Simulation summary

| compound | symmetry | system | theory | result | measured |
|---|---|---|---|---|---|
| NaKNiF4 | I4mm | +2.4% biaxial strain in the (001) plane | PBE+U | largest local spin magnetic moment μ_spin 1.850 μ_B | - |
| MnGaS2I | P2/m, no. 10 | - | PBE+U | largest local spin magnetic moment μ_spin 4.489 μ_B | - |
| FeCoNb2O8 | Cm | - | DFT-r2SCAN | largest local spin magnetic moment μ_spin 4.060 μ_B | - |
| rutile NiF2 | P42/mnm, no. 136 | under biaxial strain of +1.2% in the (001) plane | PBE+U | largest local spin magnetic moment μ_spin 1.870 μ_B; strain energy 1.255 meV per atom; direction-averaged in-plane stress σip (positive for tension) 1.900 GPa | unstrained NiF2 (tetragonal, P42/mnm): ordered moment = 2 μB (for Ni, 23 K) |